Calculated properties

| Formula | Space group | System | Method | Remark | Result | measured |
|---|---|---|---|---|---|---|
| ordered Zr0.5Ti0.5O2(100) slab | I-4m2 | 3.9 Å film | DFT (LDA) | - | surface energy 0.84 J/m2 | - |
| MoTiN2(11-20) slab | P-6m2 | 7.2 Å film | PET-MAD-S 1.6 (machine-learned potential) | - | surface energy 2.34 J/m2 | - |
| MnFe5 | P-3m1 | - | MEAM (force field) | - | bulk modulus 162 GPa | - |
| ordered Hf0.75Zr0.25SSe | P3m1 | - | PBE0@PBE | - | calculated band gap 1.99 eV | - |
| NbTi2Hf2C5 | Imm2 | - | SevenNet-0 (machine-learned potential) | - | volume 11.4 Å³/atom | - |
| LaPd2Sb2 | P4/nmm | Ge substituting for Sb (5-fold site), 25% Ge | DFT-r2SCAN | - | density of states within about 0.4 eV of the Fermi level 0.440 states/eV per atom | - |
| Ti3CN2 | Immm | (001) surface, 13.5 Å film | DFT-r2SCAN | - | density of states within about 0.2 eV of the Fermi level 0.374 states/eV per atom | - |
| In2GeSiO7 | Cm | neutral oxygen vacancy (V(O)) (site 2 of 5), 33-atom cell | DFT-PBEsol | - | largest shift of a host atom 0.719 Å | - |
| delta3-molybdenum mononitride | - | neutral nitrogen vacancy (V(N)) (site 2 of 2), 32-atom cell | DFT-PBEsol | - | density of states within about 0.4 eV of the Fermi level 0.425 states/eV per atom | - |
| rock-salt lead sulfide(001) slab | - | 12.0 Å film | DFT-HSE06 | - | calculated smallest direct gap 1.946 eV | bulk PbS (rocksalt, Fm-3m): smallest direct gap = 0.41 eV (300 K) |
| InGaO3 | R3c | neutral In-on-Ga antisite, 40-atom cell | DFT-PBEsol | - | mean outward shift of the defect site's first shell of neighbours 0.116 Å; largest shift of a host atom 0.148 Å | - |
| Bi4Se3Te3 | Pm | neutral Bi vacancy (site 6 of 8), 40-atom cell | PBE+D3(BJ) | - | calculated widest gap near the Fermi level 0.297 eV; calculated gap between filled and empty levels 0.000 eV | - |
| MgSiP2 | R-3m | (10-10) surface, 5.1 Å film | PET-OMat-S (machine-learned potential) | - | surface energy 0.81 J/m2 | - |
| ScAl3N4 | P-43m | - | DFT (LDA) | - | mean electron effective mass 0.70 m_e | - |
| B12GeC2 | Cm | substitutional silicon on the boron site (Si(B)) (site 2 of 8), 1 in 24 | DFT-PBEsol | doubtful | net spin moment of the cell 0.263 μB; largest spin moment on one atom 0.020 μB | - |
| NiCoVSi3 | R3m | - | DFT-PBEsol | - | lowest optical phonon at the zone centre (negative if imaginary) 146.7 cm⁻¹ | - |
| silicon-XII | - | neutral vacancy (V(Si)) (site 1 of 2), 32-atom cell | WC | - | calculated gap between filled and empty levels 0.000 eV | - |
| PdNiGeSi | Pmn21 | (100) surface, 10.1 Å film | DFT-PBE | - | mean distance to the nearest neighbour 2.359 Å; distance between the film's outermost nuclei 8.520 Å; shortest distance between two atoms 2.215 Å | - |
| GeSi2N4 | Pm | substitutional antimony on the germanium site (Sb(Ge)) (site 2 of 2), 1 in 4 | DFT-PBEsol | doubtful | substitution energy 4.62 eV | - |
| α-molybdenum ditelluride | - | substitutional sulfur on the tellurium site (S(Te)), 1 in 16 | rev-vdW-DF2 | - | lattice constant a 3.508 Å; lattice constant c 14.06 Å; mean distance from the doped site to its 3 nearest neighbours 2.428 Å; change in volume per atom -1.480 % | - |
| TaHfSe4 | P2/m | - | DFT (LDA) | without LO-TO splitting | highest zone-center phonon frequency 245 cm-1 | - |
| In4Ni | Ccce | - | MACE-MPA-0 (machine-learned potential) | - | lowest optical phonon at the zone centre (negative if imaginary) 38.51 cm⁻¹ | - |
| ordered InP0.75As0.25 | R-3m | - | r2SCAN+rVV10 | - | density of states within about 0.4 eV of the Fermi level 0.389 states/eV per atom | - |
| Ca3MgF8 | Pm-3m | - | PET-MAD-S 1.6 (machine-learned potential) | doubtful: the cell and its end members may not have kept one structure | energy of mixing from CaF2 and MgF2 in the Fm-3m structure 30.82 meV/atom | - |